[harmonic transition-state theory on RPBE//rev-vdW-DF2] BCl2* dissociation to BCl* + Cl* at the (0001) surface of ruthenium: log10 of the rate constant of the forward reaction in s⁻¹ at 200 °C = 11.7, log10 of the rate constant of the forward reaction in s⁻¹ at 300 °C = 11.8, log10 of the rate constant of the forward reaction in s⁻¹ at 400 °C = 11.9, log10 of the reverse rate coefficient in s⁻¹ per surface site at 300 °C, for unit coverages of the reacting species = 1.9
[harmonic transition-state theory on r2SCAN+rVV10//rev-vdW-DF2] the reaction CH3CH2C(O)CCHCHCH* + O* → CH3CH2C(O)CCHCHC* + OH* on Co(0001) (remark: the same calculation in rev-vdW-DF2 missed its lab check on barriers): log10(kf/s⁻¹) at 200 °C, per site at unit coverages = 3.1, log10(kf/s⁻¹) at 300 °C, per site at unit coverages = 4.8, log10(kf/s⁻¹) at 400 °C, per site at unit coverages = 6.1